DFT results

Formula, Symmetry, Theory, Result
Y3Au2Zn4, C2/m, r2SCAN, permittivity at 633 nm (ε1) -8.5; permittivity at 633 nm (ε2) 11
MgSi, P21/m, r2SCAN, resistivity times mean free path along worst axis 60.5 ×10⁻¹⁶ Ω m²